DFT results

| formula | symmetry | functional | result |
|---|---|---|---|
| Ho2Zn17 | P63/mmc | DFT-r2SCAN | Zn–Zn nearest-neighbor distance 2.50 Å; minimum Ho–Zn interatomic distance 3.02 Å |
| Nb3Fe8Al | P3m1 | DFT-r2SCAN | magnetisation μ0M 1.17 T; Fermi-level spin polarization 29 % |
| La6AsP4 | Cmcm | r2SCAN+rVV10 | slope of ln(magnetic moment) vs. ln(volume) 1.14; bulk modulus (K) 65.7 GPa |
| VTlF2 | R-3m | r2SCAN+U+rVV10 | real part of the dielectric function at 633 nm -5.4; imaginary part of the dielectric constant at a wavelength of 633 nm 3.6 |
| IrYCaGe2 | C2/m | DFT-r2SCAN | real part of the dielectric function at 633 nm 5.8; imaginary part of the dielectric constant at a wavelength of 633 nm 14 |
| MnMg2B6 | Pbam | DFT-r2SCAN | mean Bader effective charge QB of Mg 1.70 e; mean Bader effective charge QB of Mn 0.75 e; mean Bader effective charge QB of B -0.69 e |
| C4H12Cl3CuN2 | C2/c | r2SCAN+rVV10 | ΔEf -0.40 eV per atom |
| GaZnSb2 | I-42d | r2SCAN+rVV10 | spectral position of the reflectivity minimum 620 nm; reflectivity at the dip 12 % |
| Au2Pt7Ba3 | R-3m | DFT-r2SCAN | reflectance (λ = 450 nm) 50 %; reflectance (λ = 550 nm) 55 %; reflectance (λ = 633 nm) 58 %; reflectance (λ = 650 nm) 59 % |
| YPt2B | P6222 | DFT-r2SCAN | Y-4d N(EF) per eV per Y atom 0.41; Pt-5d N(EF) per eV per Pt atom 0.072; B-2p N(EF) per eV per B atom 0.11 |
| C16H20N8O8Zn | P-1 | r2SCAN+rVV10 | stiffness coefficient c44 21.4 GPa; stiffness coefficient c55 13.3 GPa; stiffness coefficient c66 10.9 GPa; stiffness coefficient c14 5.2 GPa; stiffness coefficient c15 -2.0 GPa; stiffness coefficient c16 2.4 GPa |
| NbRb2OCl5 | I4mm | DFT-HSE06 | computed minimum vertical gap between the valence and conduction bands 3.23 eV; computed fundamental gap including spin–orbit effects 3.16 eV |
| Ba2(HF2)(PF6)F2 | P-1 | DFT-r2SCAN | Eg (r2SCAN, no SOC) 7.10 eV |
| C10H14Cl2N8O3 | P-1 | r2SCAN+rVV10 | hull distance 181 meV atom⁻¹; cohesive energy (E_coh) 4.64 eV per atom; ρ 1.63 g/cm^3 |
| PuAc2TlO8 | P2/m | DFT-r2SCAN | effective mass of electrons 26.00 mₑ |
| N2H10P2O8 | P21/c | r2SCAN + SOC | energy separation of the spin-split valence bands 0.00 meV; valence-band spin-splitting constant 0.00 eV Å; conduction-electron spin splitting 0.00 meV; conduction-band spin-splitting constant α 0.00 eV Å |
| AlPt2Sr | R-3m | DFT-r2SCAN | reflectance (λ = 450 nm) 47 %; reflectance (λ = 550 nm) 59 %; reflectance (λ = 633 nm) 63 %; reflectance (λ = 650 nm) 64 % |
| Cs2SrI4 | C2/m | r2SCAN+rVV10 shifted to the HSE06 gap | long-wavelength refractive index 1.82; electronic contribution to the dielectric constant 3.33; index of refraction n for 589 nm light 1.87; birefringence in the long-wavelength limit 0.020; refractive-index anisotropy at 589 nm 0.022; Vd 26 |
| InAc2NaS5 | Cmc21 | DFT-r2SCAN | In NQCC (absolute value) 121 MHz; highest ν_NQR(In) 20.1 MHz |
| Ti5ZnN6 | C2/m | DFT-r2SCAN | stiffness coefficient c44 175 GPa; stiffness coefficient c55 176 GPa; stiffness coefficient c66 181 GPa; stiffness coefficient c15 -4.3 GPa; stiffness coefficient c25 12.9 GPa; stiffness coefficient c35 -1.2 GPa |
| ScIn4Cl7 | C2/m | r2SCAN+rVV10 | VB1–VB2 splitting 0.68 eV |
| CdBa3Sb2O9 | P-3m1 | DFT-r2SCAN | VB1–VB2 splitting 0.00 eV |
| PdNiTi4 | P4/mmm | DFT-r2SCAN | minimum Ti–Ni interatomic distance 2.61 Å; minimum Ti–Pd interatomic distance 2.73 Å |
| Al4CaSe7 | Pmn21 | r2SCAN+rVV10 | bulk-to-shear modulus ratio 1.49; longitudinal speed of sound 3.46 km s⁻¹; shear wave velocity 2.06 km s⁻¹; mean sound velocity vm 2.28 km s⁻¹; Debye temperature (ΘD) 227 K; minimum lattice thermal conductivity κ_min 0.47 W/m·K |